Simulation summary

Within PBEsol+DMFT, TiSe (space group P-6m2) is found to have a largest long-lived d-shell local moment in the paramagnetic state of 0.082 Bohr magnetons, a maximum short-time (τ = 0) d-shell moment of 1.615 Bohr magnetons and a ratio of the quasiparticle effective mass to the band mass of 1.210. Within HSE06, Pd<sub>6</sub>AuCu (space group #123) ([001] axis strained uniaxially by -2.4%) is found to have a V/N of 14.9 Å3/atom.